Computed values

SrSm2Se4 (space group I-42d) was studied in HSEsol (remark: 4f levels left out), where its calculated electronic band gap equals 2.44 eV.